[r2SCAN+rVV10] BiInSe3 (space group R3m), neutral Se vacancy, Se-rich: ΔEf = 1.81 eV
[r2SCAN meta-GGA] CdInCrS4 (space group Imma), neutral Va_Cr, chromium-rich environment: ΔEf = 5.71 eV
[r2SCAN meta-GGA] NaPd3Si2 (space group Imm2), neutral Va_Pd, palladium-rich environment: ΔEf = 1.66 eV
[r2SCAN meta-GGA] LaTa2N4 (space group Pnma), neutral Va_N, nitrogen-rich environment: ΔEf = 3.28 eV
[r2SCAN+rVV10] La5PdSe4 (space group I4/mmm), neutral Va_Se, selenium-rich environment: ΔEf = 5.10 eV
[HSE06 hybrid DFT] Na2ZnSe2 (space group Ibam), neutral Se vacancy, Se-rich: ΔEf = 3.18 eV
[r2SCAN meta-GGA] CaLu2O4 (space group Pnma), neutral Va_O, oxygen-rich environment: ΔEf = 7.01 eV
[r2SCAN meta-GGA] MgHgSe2 (space group I-42d), neutral Mg vacancy, Mg-rich: ΔEf = 4.47 eV